DFT results

ωB97M-V//ωB97X-D3(BJ) predicts that the gas-phase ion-pair formation e⁻ + SeO2Br → SeO2⁺ + Br⁻ + e⁻ (remark: not checked against measurements) has a thermochemical threshold energy at 0 K of 8.41 eV.
PBE0-D3(BJ)//ωB97X-D3(BJ) predicts that the gas-phase dissociative ionization e⁻ + Ti(iPr)(OMe)3 → Ti(iPr)(OMe)2⁺ (rearranged) + OCH3 + 2 e⁻ (remark: not checked against measurements) has a thermochemical threshold energy at 0 K of 10.26 eV.
r2SCAN-D4//ωB97X-D3(BJ) gives dissociative ionization of gaseous Ge(NH2)4 to Ge(NH2)3⁺ + NH2 + 2e⁻ by electron impact (remark: not checked against measurements) a thermochemical threshold energy at 0 K of 9.66 eV.
CCSD(T)//ωB97X-D3(BJ) gives the H-loss channel forming NO2⁻ in DEA to gaseous HONO (parent molecule: nitrous acid) (remark: not checked against measurements) a thermochemical threshold energy at 0 K of 1.08 eV.
ωB97M-V//ωB97X-D3(BJ) predicts that the gas-phase ion-pair formation e⁻ + GaMe2(Me-amd) → GaMe(Me-amd)⁺ + CH3⁻ + e⁻ (Me-amd: N,N'-dimethylacetamidinato) (remark: not checked against measurements) has a thermochemical threshold energy at 0 K of 8.37 eV.
ωB97M-V//ωB97X-D3(BJ) gives the gas-phase dissociative electron attachment e⁻ + MoOBr2 → MoOBr⁻ + Br (remark: not checked against measurements; a ground state's spin is unsure) a thermochemical threshold energy at 0 K of 2.16 eV.
r2SCAN-D4//ωB97X-D3(BJ) gives the gas-phase reaction e + W(CO)3(NH3) → NH3⁺ + W(CO)3 + 2e (remark: not checked against measurements) a thermochemical threshold energy at 0 K of 11.55 eV.
r2SCAN-D4//ωB97X-D3(BJ) predicts that the gas-phase dissociative ionization e⁻ + BH2(OtBu) → BH2⁺ + OtBu + 2 e⁻ (remark: not checked against measurements) has a thermochemical threshold energy at 0 K of 14.26 eV.
ωB97M-V//ωB97X-D3(BJ) predicts that the gas-phase dissociative electron attachment e⁻ + InH(OEt) → In(OEt)⁻ + H (remark: not checked against measurements) has a thermochemical threshold energy at 0 K of 0.76 eV.
B2GP-PLYP-D3(BJ)//ωB97X-D3(BJ) gives the gas-phase dissociative ionization e⁻ + B(NMe2)2 → B(NMe2)⁺ + NMe2 + 2 e⁻ (remark: not checked against measurements) a thermochemical threshold energy at 0 K of 11.54 eV.
PBE0-D3(BJ)//ωB97X-D3(BJ) predicts that the gas-phase ion-pair formation e⁻ + c-C4HF7 → C4HF6⁺ (SMILES F[C]1C(F)C(F)(F)C1(F)F) + F⁻ + e⁻ (parent molecule: heptafluorocyclobutane) (remark: not checked against measurements) has a thermochemical threshold energy at 0 K of 11.04 eV.
ωB97M-V//ωB97X-D3(BJ) predicts that the gas-phase dissociative electron attachment e⁻ + SiF(OMe)3 → SiF(OMe)2 + OCH3⁻ (remark: not checked against measurements) has a thermochemical threshold energy at 0 K of 3.89 eV.